DFT results

At the HISS level, interstitial O at the interface between SiO2 and Si0.5Ge0.5(001) strained to the Si lattice (0.4 Å into the Si0.5Ge0.5 from interface 1, bonded to 1 Ge + 1 Si at charge 0) (remark: one site in one model; shallow levels aren't counted; includes a wider rearrangement of the stack) shows a stable charge state q for E_F anywhere in the Si0.5Ge0.5 band gap of 0.00 e.